Task: estimate the DFT-PBE result for B2F4O9Si4 [P1].
Answer: ΔEf -2.77 eV atom⁻¹

Q: What does DFT (r2SCAN) give for K2CoAs2 [Amm2]?
A: The ΔEf is -0.41 eV atom⁻¹.

Q: What does r2SCAN+U give for F6Mn2Rb [Imma]?
A: The ΔEf is -2.94 eV atom⁻¹.

Task: estimate the DFT-PBE result for B2LuO6Y [R-3].
Answer: ΔEf -3.07 eV atom⁻¹